DFT results

1. BaCaMgP2 (Cmc21): the RPA on formation and cohesion (on r2SCAN's orbitals) cohesive energy by the RPA 3.53 eV per atom, formation energy by the RPA -1.24 eV per atom
2. 4H-barium ruthenium trioxide (P6_3/mmc): the RPA on formation and cohesion (on r2SCAN's orbitals) cohesive energy by the RPA 5.11 eV per atom, formation energy by the RPA -1.96 eV per atom
3. C40 tantalum digermanide: the RPA on formation and cohesion (on r2SCAN's orbitals) cohesive energy by the RPA 5.51 eV per atom, formation energy by the RPA -0.24 eV per atom
4. As2 S1 Te2 (R-3m): the RPA on formation and cohesion (on r2SCAN's orbitals) cohesive energy by the RPA 2.59 eV per atom, formation energy by the RPA -0.03 eV per atom